First-principles data

When Pt5Au [Cmmm] is calculated with r²SCAN, the spectral reflectance at 589 nm is 75.48 %, the RI at 589 nm is 1.971, the extinction coefficient k at 589 nm is 4.830, the RI at 193 nm is 1.558 and the extinction coefficient k at 193 nm is 1.251.

When Cs2Sr2STe2 [C2/m] is calculated with CAM-B3LYP, the calculated Eg (direct) is 5.912 eV.

When Ru2Ir3Co [Amm2] (+2% uniaxial strain along [100], other dimensions held) is calculated with LDA, the net spin moment is 0.1 μB/atom.

We ran r²SCAN on CuCNTe [P63mc] and found that its calculated Eg (direct) is 1.550 eV.

We ran r²SCAN on ordered TiP0.25As0.25Sb0.5 [P2/m] and found that its average volume per atom is 19 Å³ per atom.

When ZrSnPtS6 [P3m1] (-0.5% biaxial strain in the (0001) plane) is calculated with HSE06+D3, the average volume per atom is 22 Å³ per atom.

When Ca3Cu2O4Cl2 [I4/mmm] (-1% biaxial strain in the (100) plane) is calculated with LAK, the density of states N(E) averaged over approximately EF ± 0.4 eV is 0.142 states/eV per atom.

We ran N12 on Cs4RhO4 [C2/m] and found that its maximum site-projected spin moment is 1.470 μ_B.